Computed values

K3Y2LuTe6 (C2/m, No. 12)
functional: r2SCAN meta-GGA
directionally averaged hole effective mass (harmonic mean): 0.358 m_e
highest zone-center phonon frequency of the computed cell: 174.8 cm-1
E_mix (ref. KLuTe2 and KYTe2, both R-3m): 0.665 meV per atom

ordered Rb0.5Na0.5CaAs0.5Sb0.5 (P4mm, No. 99)
functional: MGGAC
remark: doubtful
directionally averaged hole effective mass (harmonic mean): 1.439 m_e

NaAlGeO4 (I-4, No. 82)
functional: DFT (PBEsol)
remark: doubtful
directionally averaged hole effective mass (harmonic mean): 3.216 m_e

Mg4BeCdTe6 (Cm, No. 8)
functional: r2SCAN meta-GGA
directionally averaged hole effective mass (harmonic mean): 0.497 m_e
highest zone-center phonon frequency of the computed cell: 400.7 cm-1
E_mix (ref. Be5CdTe6 and Mg5CdTe6, both P31m): 15.75 meV per atom

Sr2AlNbO6 (I4/m, No. 87)
functional: BEEF-vdW
remark: doubtful
directionally averaged hole effective mass (harmonic mean): 1.216 m_e
Hill shear modulus: 103.9 GPa
Hill-averaged Young's modulus: 257.1 GPa
elastic constant C11: 310.3 GPa
elastic constant C12: 72.47 GPa

ordered Cd0.25Zn0.75S0.25Te0.75 (R3m, No. 160)
functional: DFT (PBEsol)
directionally averaged hole effective mass (harmonic mean): 0.194 m_e
Hill shear modulus: 22.14 GPa
Hill-averaged Young's modulus: 58.30 GPa
elastic constant C11: 85.85 GPa
elastic constant C12: 36.03 GPa

BeZn4Se5 (I-4, No. 82)
functional: MGGAC
directionally averaged hole effective mass (harmonic mean): 0.384 m_e

Ga2AlBN4 (P-42m)
functional: TASK
directionally averaged hole effective mass (harmonic mean): 0.631 m_e

BaPbHf2O6 (Cm, No. 8)
functional: HISS
remark: doubtful
directionally averaged hole effective mass (harmonic mean): 3.607 m_e

HgCd3S2Se2 (Pmm2)
functional: BLYP
remark: doubtful: the gap is so narrow that the bands may be inverted
directionally averaged hole effective mass (harmonic mean): 0.097 m_e

Al5P3As2 (I-4m2)
functional: DFT-LDA
directionally averaged hole effective mass (harmonic mean): 0.320 m_e

ordered Sn0.75Si0.25O2 (P3, No. 143)
functional: DFT (PBEsol)
remark: doubtful
directionally averaged hole effective mass (harmonic mean): 4.319 m_e

Rb2HgSe (Fm-3m, No. 225)
functional: mTASK
directionally averaged hole effective mass (harmonic mean): 1.221 m_e

ordered Cd0.8Hg0.2S0.6Se0.4 (Imm2, No. 44)
functional: DFT (PBEsol)
directionally averaged hole effective mass (harmonic mean): 0.149 m_e
Hill shear modulus: 16.41 GPa
Hill-averaged Young's modulus: 44.92 GPa
Poisson's ratio νH in the Hill approximation: 0.369
longitudinal sound velocity vl (polycrystalline): 3.705 km s⁻¹

RbNaIn2Br4 (P2/m)
functional: LDA (VWN)
remark: doubtful
directionally averaged hole effective mass (harmonic mean): 1.213 m_e

ordered In0.5Al0.5BN2 (Pm, No. 6)
functional: r2SCAN meta-GGA
directionally averaged hole effective mass (harmonic mean): 0.697 m_e
Hill shear modulus: 96.78 GPa
Hill-averaged Young's modulus: 256.0 GPa
Poisson's ratio νH in the Hill approximation: 0.323
longitudinal sound velocity vl (polycrystalline): 8.575 km s⁻¹